First-principles data

With DFT (LDA), we obtain for IrNiSi2 (Pmc21) a density of states within about 0.2 eV of the Fermi energy of 0.339 states/eV per atom.
Calculations on LiNbO3-type MgSnO3 with DFT-r2SCAN (remark: doubtful: it includes the strain energy of another functional's geometry) yield a total energy with respect to the R-3 configuration with 25% unlike-atom pairs of -2.452 meV per atom.
Calculations on monoclinic Cu2ScAlO4 (#12) (+0.5% [010] uniaxial strain) with PET-OMat-S+D3(BJ) (machine-learned potential) yield a strain energy of 0.174 meV per atom and a tension-positive uniaxial stress of 0.978 GPa.
Calculations on HfTi4CN4 (Imm2) with DFT-PBEsol yield a density of states within about 0.2 eV of the Fermi energy of 0.358 states/eV per atom.